Relaxed structures from a DFT study of a free-standing 0.83 nm thick (101) film of IrSi (Pnma); 12 atomic layers, both faces Ir-terminated and cut 0.21 Å above the next Si layer

They can include metastable forms, forms that only their symmetry keeps from distorting, and reference structures, such as a clean host or a free molecule. Many lattices were held, and may come from another functional.

A film (8 Ir and 8 Si atoms), relaxed in PBEsol:
16
Lattice="3.2566 0 0 0 8.3786 0 0 0 21.6" pbc="T T F"
Ir 2.442 0.54 7.607
Ir 0.814 4.741 7.65
Si 2.442 6.501 7.652
Si 2.442 2.895 8.125
Si 0.814 0.902 9.195
Si 0.814 5.678 9.788
Ir 0.814 3.208 9.969
Ir 2.442 7.433 9.967
Ir 0.814 0.945 11.633
Ir 2.442 5.17 11.631
Si 2.442 2.701 11.812
Si 2.442 7.477 12.405
Si 0.814 5.483 13.475
Si 0.814 1.877 13.948
Ir 2.442 3.638 13.95
Ir 0.814 7.838 13.993

A film (8 Ir and 8 Si atoms, net moment 0.3 μB), relaxed in r2SCAN:
16
Lattice="3.2566 0 0 0 8.3786 0 0 0 21.6" pbc="T T F"
Ir 2.442 0.539 7.6
Ir 0.814 4.745 7.625
Si 2.442 6.499 7.644
Si 2.442 2.894 8.132
Si 0.814 0.9 9.185
Si 0.814 5.676 9.772
Ir 0.814 3.207 9.956
Ir 2.442 7.421 9.961
Ir 0.814 0.958 11.639
Ir 2.442 5.171 11.644
Si 2.442 2.703 11.828
Si 2.442 7.479 12.415
Si 0.814 5.485 13.469
Si 0.814 1.88 13.956
Ir 2.442 3.633 13.975
Ir 0.814 7.839 14
